First-principles data

tetragonal F₅Fr₂Ni [P4/mmm, tetragonal] was studied in r2SCAN+U, where its nearest neighbours (Ni–F) equals 1.82 Å and its nearest neighbours (Fr–F) equals 3.15 Å. Within DFT (r2SCAN), trigonal Hf₁₀Si₇ [P3̄1m, trigonal] is found to have a shear modulus of 90.3 GPa, a Young's modulus of 225 GPa, a Poisson ratio of 0.24, a density of 10.7 g/cm³, a hydrostatic bulk modulus of 147 GPa and a universal anisotropy index of 0.22. Within r2SCAN+rVV10, KNaCa2Cl6 [R3] is found to have a distance to the next valence band of 0.00 eV. ScW4Mo5 [P4/mmm] was studied in DFT (r2SCAN), where its elastic constant (C11) equals 438 GPa, its elastic constant (C12) equals 154 GPa, its elastic constant (C13) equals 133 GPa, its elastic constant (C33) equals 375 GPa, its elastic constant (C44) equals 87.7 GPa and its elastic constant (C66) equals 110 GPa. tetragonal Ca₅Sr₄ [I4/mmm, tetragonal] was studied in DFT (r2SCAN), where its plasma frequency equals 3.18 eV, its rms Fermi velocity equals 4.16 ×10⁵ m/s, its resistivity times mean free path equals 22.4 ×10⁻¹⁶ Ω m², its lowest plasma frequency equals 3.10 eV, its highest plasma frequency equals 3.34 eV and its resistivity times mean free path along best axis equals 21.1 ×10⁻¹⁶ Ω m². Within r2SCAN+rVV10 shifted to the HSE06 gap, triclinic C₁₄H₁₈O₃ [P1, triclinic] is found to have a refractive index at long wavelengths of 1.68, an electronic permittivity of 2.82, a refractive index at 589 nm of 1.71, a birefringence at long wavelengths of 0.106, a birefringence at 589 nm of 0.120 and a Abbe number of 35. tetragonal CuGe₂LaPd [I4̄m2, tetragonal] was studied in DFT (r2SCAN), where its electrons per atom (filled shells, La 5d) equals 2.2, its band centre from the Fermi level (filled shells, La 5d) equals -2.49 eV, its electrons per atom (filled shells, La 4f) equals 0.2, its band centre from the Fermi level (filled shells, La 4f) equals -1.98 eV, its electrons per atom (filled shells, Pd 4d) equals 9.3 and its band centre from the Fermi level (filled shells, Pd 4d) equals -3.45 eV. monoclinic AtBr₄In₅ [C2/m, monoclinic] was studied in r2SCAN+rVV10, where its electron mass (along a) equals 0.23 m_e, its electron mass (along b) equals 0.27 m_e and its electron mass (normal to the ab plane) equals 1.9 m_e.